Calculated properties

Task: estimate the hybrid DFT (HSE06) result for interstitial H near the Si(001)/Si₂N₂O interface (1.0 Å inside the Si at interface 1, bonds to 1 Si in the +1 charge state and to 1 Si in the -1 charge state, Fermi level at Si VBM, against molecular H₂) (remark: one site in one model; not checked against measurements).
Answer: formation energy of the 0 charge state 1.26 eV

Task: estimate the hybrid DFT (HSE06) result for interstitial O in amorphous Ga-Zn oxide (Ga:Zn = 5:1) (at a site where it rests at charge 0 as a peroxide ion, with O bonded to Ga at 1.89 Å, and O bonded to Ga at 1.93 Å, Ga at 1.96 Å, Fermi level at the conduction band minimum, against ½O2) (remark: a learned potential made the glass; not checked against measurements, and a related check on crystals missed; one site in one model).
Answer: energy required to form the defect in charge state -2 -1.99 eV

Task: estimate the hybrid DFT (HSE06) result for a Ge vacancy near the interface of SiO2 on relaxed Si0.25Ge0.75(001) (9.0 Å into the Si0.25Ge0.75 from interface 2, at a site bonded to 3 Ge + 1 Si, Fermi level at the VBM of Si0.25Ge0.75, against Ge) (remark: one site in one model; not checked against measurements).
Answer: formation energy of the -4 charge state 6.17 eV

Q: What does r2SCAN+rVV10//rev-vdW-DF2 give for atomic H adsorbed on Al-terminated RuAl(100) precovered with 14.9 Al per nm² (supercell area of 1.07 nm²) (remark: the same calculation in rev-vdW-DF2 missed its lab check on clean surfaces; the layer is metastable)?
A: The E_f [reference species: H₂(g)] is -0.29 eV and the ΔE_ads relative to the clean surface (positive = weaker adsorption) is -0.19 eV.